DFT results

| Formula | Space group | System | Theory | Result |
|---|---|---|---|---|
| Cs$_2$NaRhCl$_6$ | No. 164 | - | PBEsol | lowest optical phonon at the zone centre (negative if imaginary) 46.16 cm⁻¹; mean electronic relative permittivity 3.004; long-wavelength refractive index (mean over directions) 1.733; birefringence (extraordinary less ordinary index) -0.069 |
| MnCoNiSn | F-43m | on the lattice of MnCoNiAl | PBEsol | lowest optical phonon at the zone centre (negative if imaginary) 223.4 cm⁻¹ |